Calculated properties

Q: What does DFT-PBEsol give for HfN (hafnium(III) nitride) (P63/mmc) (+3.6% strain along [0001], no Poisson relaxation)?
A: The density of states within about 0.2 eV of the Fermi level is 0.291 states/eV per atom, the energy relative to the unstrained cell is 24.84 meV/atom and the uniaxial stress, positive in tension is 18.75 GPa.